[DFT-r2SCAN] Co-Ni compound Co3Ni2 [R-3m, rhombohedral]: bare intraband plasma frequency ħω_p = 7.13 eV, smallest principal value of unscreened ħω_p = 6.44 eV, energy of the lowest-lying plasmon = 11.90 eV, plasmonic figure of merit −ε′/ε″ at 633 nm = 0.51, αs (opaque sample) = 27 %, T_lum (film thickness 10 nm) = 20 %
[DFT-r2SCAN] Ba2IrAgZn6 [Fm-3m]: bare intraband plasma frequency ħω_p = 2.19 eV, energy of the lowest-lying plasmon = 10.70 eV, αs (opaque sample) = 54 %, T_lum (film thickness 10 nm) = 29 %, mean imaginary part of the interband dielectric function from 800 to 2500 nm = 16
[DFT-r2SCAN] Sc-Rh-Bi compound Sc3Rh4Bi [R-3m, rhombohedral]: bare intraband plasma frequency ħω_p = 2.98 eV, smallest principal value of unscreened ħω_p = 2.86 eV, energy of the lowest-lying plasmon = 12.41 eV, αs (opaque sample) = 47 %, T_lum (film thickness 10 nm) = 26 %, hyperbolic spectral bandwidth Δ(ħω) = 0.00 eV
[DFT-r2SCAN] Fe-Pt-Ag compound Fe3Pt4Ag [P4/mmm, tetragonal]: bare intraband plasma frequency ħω_p = 6.44 eV, smallest principal value of unscreened ħω_p = 5.14 eV, energy of the lowest-lying plasmon = 22.95 eV, plasmonic figure of merit −ε′/ε″ at 633 nm = 0.05, αs (opaque sample) = 35 %, T_lum (film thickness 10 nm) = 17 %